{"compound": "non-crystalline HfOF2", "system": "reaction Hf* + 4 F* + 2 C2H6(g) → Hf vacancy + HfF2(C2H5)2(g) + 2 HF(g) at a top Hf atom (originally bonded to 6 F), surface area of 1.39 nm² per cell", "method": "ωB97M-V//r2SCAN+rVV10", "remark": "r2SCAN+rVV10 missed its lab check on which materials etch; one site of one small amorphous model", "overall reaction energy, normalised to the number of atoms removed [eV]": 7.80}
{"compound": "MnCl2(10-14) facet", "system": "reaction Mn* + 2 Cl* + 2 N2H4(g) → Mn vacancy + MnCl2(N2H4)2(g) at a top Mn atom (originally bonded to 5 Cl), surface area of 1.58 nm² per cell", "method": "ωB97M-V//r2SCAN+rVV10", "remark": "not checked against measurements", "overall reaction energy, normalised to the number of atoms removed [eV]": 0.71}
{"compound": "YF3(010) with a single YF3 unit added", "system": "reaction Y* + 3 F* + SiCl4(g) → YF2Cl(g) + SiFCl3(g) at the added Y atom (originally bonded to 6 F), surface area of 1.66 nm² per cell", "method": "r2SCAN+rVV10", "remark": "this method missed its lab check on which materials etch", "overall reaction energy, normalised to the number of atoms removed [eV]": 2.95}
{"compound": "bare CuO(111)", "system": "reaction Cu* + 2 HCl(g) + 2 PMe3(g) → Cu vacancy holding 2 H + CuCl2(PMe3)2(g) at a top Cu atom (originally bonded to 3 O), 1.39 nm² cell", "method": "r2SCAN+rVV10", "remark": "not checked against measurements; another spin state is close in energy; r2SCAN+rVV10 distorts this crystal's cell", "overall reaction energy, normalised to the number of atoms removed [eV]": -3.30}
{"compound": "PbF2 (bulk)", "space_group": "Fm-3m", "system": "etch reaction PbF2(s) + 2 PMe3(g) → PbF2(PMe3)2(g)", "method": "HSE06-D3(BJ)//r2SCAN+rVV10", "remark": "only r2SCAN+rVV10 has a lab check's verdict", "overall reaction energy, normalised to the number of atoms removed [eV]": 0.89}
{"compound": "surface-fluorinated bixbyite Y2O3(111) (F coverage: 3.1 atoms/nm²)", "system": "reaction Y* + 3 F* + 2 CO(g) → Y vacancy + YF3(CO)2(g) at a top Y atom (originally bonded to 3 O and 3 F), surface area of 1.94 nm² per cell", "method": "HSE06-D3(BJ)//r2SCAN+rVV10", "remark": "not checked against measurements", "overall reaction energy, normalised to the number of atoms removed [eV]": 7.59}
{"compound": "MgCl2(10-14) facet", "system": "reaction Mg* + 2 Cl* + CH3SH(g) → Mg vacancy + MgCl(SCH3)(g) + HCl(g) at a top Mg atom (originally bonded to 5 Cl), surface area of 1.56 nm² per cell", "method": "HSE06-D3(BJ)//r2SCAN+rVV10", "remark": "r2SCAN+rVV10 missed its lab check on which materials etch", "overall reaction energy, normalised to the number of atoms removed [eV]": 4.33}
{"compound": "fluorinated monoclinic HfO2(-111), with 18.3 F per nm²", "system": "reaction Hf* + 4 F* + 2 H2(g) → Hf vacancy + HfH2F2(g) + 2 HF(g) at a top Hf atom (originally bonded to 6 F; already out on the surface, 6.3 Å from its lattice site), in a rebuilt form of the surface, 1.31 nm² cell", "method": "RPBE//r2SCAN+rVV10", "remark": "r2SCAN+rVV10 missed its lab check on which materials etch; the surface has many rebuilt forms, and lower ones may exist; the surface is metastable, as it has a lower form", "overall reaction energy, normalised to the number of atoms removed [eV]": 5.07}
{"compound": "LaF3(0001)", "system": "reaction La* + 3 F* + Htfac(g) → La vacancy + LaF2(tfac)(g) + HF(g) (tfac = trifluoroacetylacetonate) at a top La atom (originally bonded to 9 F), 1.33 nm² cell", "method": "ωB97M-V//r2SCAN+rVV10", "remark": "r2SCAN+rVV10 missed its lab check on which materials etch", "overall reaction energy, normalised to the number of atoms removed [eV]": 5.95}
{"compound": "GaF3(01-12) with a single GaF3 unit added", "system": "reaction Ga* + 3 F* + 3 HI(g) → GaI3(g) + 3 HF(g) at the added Ga atom (originally bonded to 6 F), surface area of 2.01 nm² per cell", "method": "r2SCAN+rVV10", "remark": "this method missed its lab check on which materials etch", "overall reaction energy, normalised to the number of atoms removed [eV]": 1.27}
{"compound": "HfO2(-111) (monoclinic, chlorinated surface, 9.2 Cl/nm²)", "system": "reaction Hf* + 4 Cl* + H2O(g) → Hf vacancy + HfCl3(OH)(g) + HCl(g) at a top Hf atom (originally bonded to 4 O and 3 Cl), surface area of 1.31 nm² per cell", "method": "r2SCAN+rVV10", "remark": "this method missed its lab check on which materials etch; includes the strain of a crowded layer; may include a rearrangement of the surface", "overall reaction energy, normalised to the number of atoms removed [eV]": 1.75}
{"compound": "AlF3 (bulk)", "space_group": "R-3c", "system": "etch reaction AlF3(s) + 2 Hacnac(g) → AlF(acnac)2(g) + 2 HF(g) (acnac = 4-iminopent-2-en-2-olate)", "method": "RPBE//r2SCAN+rVV10", "remark": "only r2SCAN+rVV10 has a lab check's verdict", "overall reaction energy, normalised to the number of atoms removed [eV]": 1.51}
{"compound": "ZnF2 (bulk)", "space_group": "P42/mnm", "system": "etch reaction ZnF2(s) + NMe3(g) → ZnF2(NMe3)(g)", "method": "RPBE//r2SCAN+rVV10", "remark": "only r2SCAN+rVV10 has a lab check's verdict", "overall reaction energy, normalised to the number of atoms removed [eV]": 0.64}
{"compound": "NiF2 (bulk)", "space_group": "P42/mnm", "system": "etch reaction NiF2(s) + HNMe2(g) → NiF(NMe2)(g) + HF(g)", "method": "ωB97M-V//r2SCAN+rVV10", "remark": "only r2SCAN+rVV10 has a lab check's verdict", "overall reaction energy, normalised to the number of atoms removed [eV]": 3.85}
{"compound": "InF3(01-12) facet", "system": "reaction In* + 3 F* + Hacnac(g) → In vacancy + InF2(acnac)(g) + HF(g) (acnac = 4-iminopent-2-en-2-olate) at a top In atom (originally bonded to 6 F), surface area of 1.17 nm² per cell", "method": "RPBE//r2SCAN+rVV10", "remark": "r2SCAN+rVV10 missed its lab check on which materials etch", "overall reaction energy, normalised to the number of atoms removed [eV]": 2.71}
{"compound": "SnF4 (bulk)", "space_group": "I4/mmm", "system": "etch reaction SnF4(s) + 3 NH3(g) → SnF(NH2)3(g) + 3 HF(g)", "method": "ωB97M-V//r2SCAN+rVV10", "remark": "only r2SCAN+rVV10 has a lab check's verdict", "overall reaction energy, normalised to the number of atoms removed [eV]": 3.24}